triclinic In2 S2 Se2 Zn1 in P1, external pressure of 6 GPa | PET-OMat-S+D3(BJ) (machine-learned potential) | lowest q = 0 optical phonon frequency ν_opt (minus sign if imaginary): 68.84 cm-1
NbRuCo2 in P4/mmm | HSE06 | lowest q = 0 optical phonon frequency ν_opt (minus sign if imaginary): 179.0 cm-1